Simulation summary

DFT (r2SCAN) predicts that orthorhombic SrLaPtAu [Amm2] has an abs. cross section per particle volume (small sphere in water, 400–700 nm) of 19 μm²/μm³ and an abs. cross section per particle volume (small sphere in water, 700–1350 nm) of 10 μm²/μm³. DFT (r2SCAN) gives hexagonal Cu3Au3Zn [P6_3/m] a ⟨q_Bader⟩(Cu) of 0.22 e, a ⟨q_Bader⟩(Au) of -0.43 e and a ⟨q_Bader⟩(Zn) of 0.65 e. DFT (r2SCAN) predicts that orthorhombic TiNb2Bi [Cmcm] has a 3d-projected electron count per Ti site in the occupied bands of 2.9, an occupied Ti 3d band center relative to the Fermi level of -1.46 eV, a 4d-projected electron count per Nb site in the occupied bands of 4.3, an occupied Nb 4d band center relative to the Fermi level of -1.82 eV, a 6s-projected electron count per Bi site in the occupied bands of 1.6 and an occupied Bi 6s band center relative to the Fermi level of -11.79 eV. DFT (r2SCAN) gives rhombohedral Li2CaZnF6 [R3] a d_NN(Li–F) of 1.90 Å, a d_NN(Zn–F) of 2.01 Å and a d_NN(Ca–F) of 2.21 Å. r2SCAN+U predicts that orthorhombic LiBaMnO3 [Cmcm] has a hole mass parallel to the c-axis of 3.5 m₀, a hole eff. mass (a direction) of 8.4 m₀ and a hole effective mass along the b axis of 14 m₀. r2SCAN+rVV10 gives monoclinic In4GaBi3 [C2/m] a formation energy from the elements of 0.06 eV/atom. DFT (r2SCAN) predicts that SrRuRhAs2 [I-4m2] has a L* value of 72, a CIELAB red-green coordinate a* of 1, a CIELAB yellow-blue coordinate b* of 4 and a colour coordinate C* (CIELAB) of 4. DFT (r2SCAN) gives orthorhombic Mn4FeGe [Cmmm] an average volume per atom of 13.3 Å³ per atom. DFT (r2SCAN) predicts that orthorhombic YNb6Sn6 [Immm] has an abs. cross section per particle volume (small sphere in water, 400–700 nm) of 14 μm²/μm³ and an abs. cross section per particle volume (small sphere in water, 700–1350 nm) of 4.8 μm²/μm³. r2SCAN+rVV10 gives Co5PtSe12 [C2/m] a Drude plasma frequency of 2.95 eV, a √⟨v_F²⟩ of 3.30 ×10⁵ m/s, a ρλ of 20.1 ×10⁻¹⁶ Ω m², a minimum plasma frequency of 1.61 eV, an ω_p,max of 3.43 eV and a ρλ product along the best axis of 14.7 ×10⁻¹⁶ Ω m². hybrid DFT (HSE06) gives orthorhombic CrThS3 [Pnma] a computed energy gap of 2.00 eV. hybrid DFT (HSE06) gives cubic Sm2Ti2O7 [Fd-3m] (remark: 4f levels left out) a computed minimum direct band gap of 4.48 eV. As measured, it has a band gap of 3.5 eV. DFT (r2SCAN) gives tetragonal Mg2NiIr [P4/mmm] a Ni-projected spin moment magnitude from a calculation with spin-orbit coupling of 0.30 Bohr magnetons. DFT (r2SCAN) predicts that hexagonal BaMn3Ge2 [P6_3/mmc] has a bare Drude plasma energy of 2.85 eV, an energy of the lowest plasmon mode of 12.69 eV, an opaque-surface solar absorptance α_sol of 56 %, a visible transmittance T_vis at a film thickness of 10 nm of 37 %, a width of the energy range where the principal components of Re ε differ in sign of 0.00 eV and an avg. Im ε_inter for λ from 800 to 2500 nm of 18. DFT (r2SCAN) predicts that TiP2O7 [C2/c] has an electronic band gap at the r2SCAN level without SOC of 3.29 eV. r2SCAN+U gives monoclinic FeP4O12 [C2/c] an electron DOS effective mass of 3.4 m₀, a conduction-band effective DOS at 300 K of 1.6e+20 per cm³, an energy separation to the next conduction band of the same spin of 0.00 eV, an effective mass of holes of 1.6 m₀, a m*_DOS,h of 6.4 m₀ and an effective density of states for holes at T = 300 K of 4e+20 per cm³.